Calculated properties

When ordered Hf0.5Zr0.5N (R-3m) is calculated with linear response in r2SCAN, the dimensionless e-ph coupling constant is 0.87.